DFT results

Formula  Symmetry  Method  Remark  Magnetization M [μB per atom]
LaSmBiO$_{2}$  No. 123  PBEsol  -  1.06
Ti$_{4}$CoSe$_{8}$  No. 12  r²SCAN  -  0.11
MnCN$_{2}$  No. 194  PBEsol+SOC  not the ground state  1.25
V$_{2}$FeIr$_{9}$  No. 123  HSEsol  not the ground state  0.36